Calculated properties

low-density a-InGaZnO4 model with ρ = 4.75 g·cm⁻³, In atom (neighbours O at 2.01, 2.03, 2.07 and 2.10 Å; nearest metal Ga at 3.30 Å; 4.75 Å from the defect) at an O vacancy holding one H (charge 0; as H on metal; the missing O was bonded to 2 In and 1 Ga; nearest metals Ga at 1.7 Å, In at 2.7 Å, Zn at 3.3 Å, Ga at 3.3 Å and In at 3.4 Å)
functional: HSE06 on r2SCAN geometries
remark: a learned potential made the glass
s contribution to the local spin moment in the PAW sphere: 0.002 electrons
p spin population ρ_p inside the atom's PAW sphere: 0.000 electrons
l = 2 spin population in the atom's PAW augmentation sphere: 0.000 electrons